(SO2)(SOF2) (P1) by r2SCAN+D4 → volume 17.2 Å³ per atom
CuAc2O4 (I4/mmm) by r2SCAN+rVV10 → energy of formation -2.90 eV per atom
ThO (Fm-3m) by r²SCAN → density 12.55 g/cm³, energy above competing phases 336 meV/atom, cohesive energy 7.20 eV/atom, states at Fermi level 0.39 per eV per atom
Hg3AsSe4Br (P63mc) by r2SCAN+D4 → volume 27.9 Å³ per atom